compound  symmetry  system  method  remark  result
diamond cubic Si  Fd-3m  Se on Si's site next to interstitial Cl, charge 0, spin 1/2, about Cs symmetry, nucleus: Cl with 1 Si at 2.06 Å, part of the defect, 3.03 Å from the atom with the most spin  HSE06  probably depends on the cell's size; sensitive to the k-mesh  eQV_zz/h for ³⁵Cl -29.2 MHz; asymmetry parameter η 0.21; Voronoi spin population of the atom 0.017 electrons; atomic s spin population ρ$_s$ (PAW sphere) 0.001 electrons; p contribution to the site's PAW-sphere spin magnetisation 0.001 electrons; integrated d spin density inside the atomic PAW sphere 0.001 electrons
4H-SiC  -  substitutional chlorine impurity at the carbon site neighboring a substitutional vanadium impurity at the silicon site, 4H polytype, charge +2, spin 1, on the quasi-cubic site of C and the quasi-cubic site of Si, about C3v symmetry, nucleus: Cl with 3 Si at 2.29 Å and 1 V at 2.35 Å, part of the defect, 2.35 Å from the atom with the most spin  r²SCAN on HSE06 geometries  -  eQV_zz/h for ³⁵Cl 5.51 MHz; Voronoi spin population of the atom 0.044 electrons